Simulation summary

DFT (LDA) run on MnCuCoAl (space group F-43m) finished: formation enthalpy = -0.12 eV per atom
DFT-r2SCAN run on RhCo3Ni2Al6 (space group I4/mmm) (remark: doubtful) finished: formation enthalpy = -0.69 eV per atom
DFT-r2SCAN run on Ba2CaTaS6 (space group C2/m) finished: formation enthalpy = -1.79 eV per atom
DFT-PBEsol run on La4Au3Li (space group Pmm2) finished: formation enthalpy = -0.55 eV per atom
RPA@r2SCAN run on Si2BGe (space group C2/m) (remark: doubtful: a label or description may not fit the structure that was computed) finished: formation enthalpy = 0.99 eV per atom
PET-MAD-S 1.6 (machine-learned potential) run on Sn4Si2TeSe (space group P-6m2) finished: formation enthalpy = 0.12 eV per atom
DFT-r2SCAN run on CaCrF6 (space group R-3) finished: formation enthalpy = -3.33 eV per atom
DFT (LDA) run on Pb2Hg2S3Te (space group Pmmm) (remark: doubtful: it includes the strain energy of another functional's geometry) finished: formation enthalpy = -0.46 eV per atom